First-principles data

| compound | space group | method | result |
|---|---|---|---|
| Ca2Cu9Zn8 | R-3m | r2SCAN | magnetic moment per atom 0.0 μ_B/atom |
| Mg2In4Ge2AsP7 | Cm | HSE06 | average volume per atom 24 Å3/atom |
| Li3UF6 | Cmcm | harmonic phonons (r2SCAN+U, with PBEsol+U's Born charges) | lowest optical phonon frequency at Γ from r2SCAN+U (negative if imaginary) 51 cm-1; max. phonon frequency at q = 0 (r2SCAN+U, without NAC) 632 cm-1; wavenumber of the softest cell-doubling mode from r²SCAN+U (negative when imaginary) 17 cm-1; largest imaginary phonon frequency (r2SCAN+U, reported as negative, 0 if none) 0 cm-1; maximum phonon frequency (r2SCAN+U) 646 cm-1; centroid of the r2SCAN+U phonon DOS 288 cm-1 |
| ZnAl2Te4 | Pc | HSE06 | calculated band gap Eg 2.5 eV |